Simulation summary

Ga4Al4Te3SeS4 (P3m1), under uniaxial strain of -1.5% in the [11-20] direction
functional: rev-vdW-DF2
volume per atom: 25.4 Å³ per atom

C4H11NO2 (P21/c), at 1.5 GPa
functional: DD-r²SCANH
calculated band gap: 9.22 eV